Calculated properties

| Formula | Functional | Remark | Result |
|---|---|---|---|
| silicon atom jump along Si(0)-Si(II)-O at the interface between Si(110) and SiO2 (model D, entry 5, with Si-Si distance 2.35 Å and Si-O-Si angle 123°) under an applied strain of -0.1% | HSE06 | - | formation energy referenced to the atom in crystalline Si 2.59 eV; ΔE of the hop 0.390 eV; migration barrier Em 1.81 eV |
| Na hop along Si2+–O–Si4+ (Si(001)/SiO2 interface, model A, crossing 15, θ(Si–O–Si) = 142°) | HSE06 | - | formation energy referenced to the atom in crystalline Si -2.76 eV; ΔE of the hop 0.930 eV; migration barrier Em 1.28 eV |
| oxygen diffusion along O–Si⁴⁺–O around site 23 in model B of the Si(110)/SiO2 interface (Si–O–Si bond angles of 139° and 128°) | HSE06 | - | formation energy referenced to the atom in crystalline Si 4.46 eV; ΔE of the hop -0.250 eV; migration barrier Em 1.74 eV |
| P hopping along Si⁰-Si²⁺-O at a Si(111)/SiO2 interface, model A (entry 60: Si-Si 2.39 Å, Si-O-Si 147°) at -3.1% strain | HSE06 | - | formation energy referenced to the atom in crystalline Si 1.07 eV; ΔE of the hop 1.90 eV; migration barrier Em 1.90 eV |
| carbon diffusion via the O–Si⁴⁺–O path around site 32 (∠Si–O–Si = 157° and 152°) in model B of the +4.0%-strained Si(001)/SiO2 interface | HSE06 (VASP, on a learned potential's structure, mesh: 2) | - | formation energy referenced to the atom in crystalline Si 3.80 eV |
| rough Si(001)/SiO2 interface with As hopping via Si³⁺-O-Si³⁺ (site 21, θ(Si-O-Si) = 146°) | PET-MAD (a learned potential, repeats: 2x2x1) | - | formation energy referenced to the atom in crystalline Si 3.96 eV |
| single Ga hop via Si⁰-Si²⁺-O (Si(001)/SiO2 interface, model B, entry #34, r(Si-Si) = 2.34 Å, θ(Si-O-Si) = 145°) | HSE06 (VASP, on relaxed structures, arrangements: 3) | - | formation energy referenced to the atom in crystalline Si 2.35 eV |
| silicon atom jump along the Si³⁺–O–C linkage (carbon occupying the Si⁴⁺ site) at a +4.0% strained SiO2/Si(110) interface (model D, crossing no. 32, Si–O–Si bond angle of 178°) | HSE06 (VASP, on relaxed structures, arrangements: 3, hybrid on mesh: True) | - | formation energy referenced to the atom in crystalline Si 2.49 eV |
| Sr migration along O-Si⁴⁺-O in a-SiO2 under +2.0% strain (model A, around site 110, Si-O-Si angles 150° and 144°) | HSE06 | - | formation energy referenced to the atom in crystalline Si -1.34 eV |
| Pt hopping along Si²⁺-O-Si⁴⁺ at a Si(110)/SiO2 interface, model D (across 30: Si-O-Si 163°) at +2.0% strain | HSE06 (VASP, on a learned potential's structure, mesh: 2) | - | formation energy referenced to the atom in crystalline Si 2.06 eV |
| N hopping along O-Si⁴⁺-O in amorphous SiO2, model A (around 40: Si-O-Si 128° and 128°) | HSE06 | - | formation energy referenced to the atom in crystalline Si 3.63 eV; ΔE of the hop -1.12 eV; migration barrier Em 2.14 eV |
| interfacial B diffusing along the Se-Si(IV)-O pathway at SiO2/Si(111) with Se in place of one O (model D, around site no. 27, θ(Si-O-Si) = 148° and 131°) | HSE06 (VASP, on relaxed structures) | - | formation energy referenced to the atom in crystalline Si 0.86 eV |
| O–Ge–O diffusion pathway for beryllium around site 141 in Ge-substituted amorphous SiO2 (Ge in place of Si⁴⁺, model E, Si–O–Si angles of 164° and 120°) | HSE06 | - | formation energy referenced to the atom in crystalline Si -1.04 eV; migration barrier Em 0.94 eV |
| interfacial O-Si⁴⁺-O hop of Ge in Si(110)/SiO2 (model D, site 16, θ(Si-O-Si) = 129°, 152°) | HSE06 (VASP, on relaxed structures, arrangements: 3) | - | formation energy referenced to the atom in crystalline Si 3.68 eV |
| S hopping along Si³⁺-O-Si³⁺ at a Si(110)/SiO2 interface, model D (across 13: Si-O-Si 137°) | HSE06 (CP2K, on a learned potential's structure) | - | formation energy referenced to the atom in crystalline Si 1.15 eV |
| B hopping along O-Si⁴⁺-O in amorphous SiO2, model A (around 1: Si-O-Si 119° and 138°) | HSE06 | - | formation energy referenced to the atom in crystalline Si 2.43 eV |
| beryllium diffusion via O-Si⁴⁺-O around site 80 in amorphous SiO2 model A (Si-O-Si bond angles of 138° and 171°) | r2SCAN (VASP, relaxed, arrangements: 3) | - | formation energy referenced to the atom in crystalline Si 0.19 eV |
| Si(110)/SiO2 interfacial S hopping (path Ge–Si¹⁺–O, Ge replacing Si⁰, model C, entry 45, r(Si–Si) = 2.39 Å, θ(Si–O–Si) = 141°) | r2SCAN (VASP, on a learned potential's structure, mesh: 4, spin orbit: False) | - | formation energy referenced to the atom in crystalline Si -0.43 eV |
| Sb migration along the Si⁰–Si²⁺–O path at a thick Si(001)/SiO2 interface (model C, entry 30, Si–Si bond length 2.33 Å, Si–O–Si bond angle 141°) | r2SCAN (CP2K, on a learned potential's structure) | - | formation energy referenced to the atom in crystalline Si 3.07 eV |
| Ca migration along O-Si⁴⁺-O in a-SiO2 under +2.0% strain (model A, around site 110, Si-O-Si angles 150° and 144°) | HSE06 | - | formation energy referenced to the atom in crystalline Si -0.77 eV; ΔE of the hop -0.320 eV; migration barrier Em 2.02 eV |
| Si⁰→Si¹⁺→O diffusion step of helium at the (110)-oriented Si/SiO2 boundary (interface model B, entry no. 28, Si–Si = 2.34 Å, Si–O–Si = 133°) | r2SCAN (CP2K, relaxed, arrangements: 3) | - | formation energy referenced to the atom in crystalline Si -1.16 eV |
| phosphorus diffusion step along the Si³⁺-O-Si³⁺ bridge with the first Si³⁺ replaced by Ge (across 36, 152° Si-O-Si angle) in model A of the Si(111)–SiO2 boundary | HSE06 (CP2K, on a learned potential's structure, spin orbit: False) | - | formation energy referenced to the atom in crystalline Si 2.10 eV |
| Ge hopping along Si²⁺-O-C(for Si⁴⁺) at a Si(110)/SiO2 interface, model D (across 18: Si-O-Si 140°) | HSE06 | - | formation energy referenced to the atom in crystalline Si 3.15 eV |
| Te jump around site 31 in a-SiO2 model E (path As→Si⁴⁺→CH2, As and CH2 on O sites, Si-O-Si = 120°, 120°) | HSE06 | - | formation energy referenced to the atom in crystalline Si -1.74 eV; ΔE of the hop 1.56 eV; migration barrier Em 3.54 eV |
| interfacial O-Si⁴⁺-O hop of Pb in Si(110)/SiO2 (model D, site 8, θ(Si-O-Si) = 127°, 136°) | HSE06 | the structure didn't stay intact | formation energy referenced to the atom in crystalline Si 2.36 eV |
| selenium transfer across the O–Si(IV)–O unit at the Si(001)/SiO2 boundary (model A, site 21, 144° and 139° Si–O–Si linkages) | HSE06 | - | formation energy referenced to the atom in crystalline Si 2.51 eV; ΔE of the hop 0.290 eV; migration barrier Em 0.32 eV |
| C hop NH (O site) → Si⁴⁺ → O at SiO2/Si(110) (model A, around site 17, Si-O-Si = 135° and 117°, ε = -3.5%) | HSE06 | - | formation energy referenced to the atom in crystalline Si 3.27 eV; ΔE of the hop 1.83 eV |
| Sn migration along the O–Si⁴⁺–O path in a-SiO2 containing an oxygen vacancy (around site 9, Si–O–Si angles 118° and 126°) | HSE06 | the structure didn't stay intact | formation energy referenced to the atom in crystalline Si 4.70 eV |
| elementary diffusion step of tellurium along an O-Si⁴⁺-O linkage in amorphous SiO2 (structure C, around site 38, Si-O-Si bridging angles 127° and 138°) | HSE06 | - | formation energy referenced to the atom in crystalline Si 1.55 eV; ΔE of the hop -1.82 eV; migration barrier Em 0.53 eV |
| N hopping along C(for Si⁴⁺)-O-Si⁴⁺ in amorphous SiO2, model A (across 2: Si-O-Si 123°) | r2SCAN (VASP, on a learned potential's structure, mesh: 2) | - | formation energy referenced to the atom in crystalline Si 1.69 eV |
| Al hop across Si-O-Si unit no. 27 (137°), along Si(IV)-O-Si(IV), in SiO2 glass (model B) | HSE06 | - | formation energy referenced to the atom in crystalline Si 2.37 eV; ΔE of the hop 0.000 eV; migration barrier Em 0.57 eV |